Calculations on a complex of Zn replacing Ga and the F interstitial in wurtzite gallium mononitride (charge -1, spin 1/2, about Cs symmetry, nucleus: Ga with 4 N at 1.95 to 1.96 Å, 2.68 Å from the atom with the most spin) with r2SCAN on HSE06 geometries yield a quadrupole coupling eQVzz/h of ⁶⁹Ga of 5.27 MHz and a net spin on the atom (in its Voronoi cell) of -0.002 electrons.

Calculations on a complex of Ca replacing Ga and Cl replacing O in monoclinic gallium sesquioxide (charge +1, spin 1/2, on the O site with 3 Ga at a mean 1.91 Å and the Ga site with 6 O at a mean 2.00 Å, about C1 symmetry, nucleus: Ga with 4 O at 1.81 to 1.91 Å, 1.91 Å from the atom with the most spin) with PBEsol on HSE06 geometries yield a quadrupole coupling eQVzz/h of ⁶⁹Ga of 23.3 MHz and a net spin on the atom (in its Voronoi cell) of -0.003 electrons.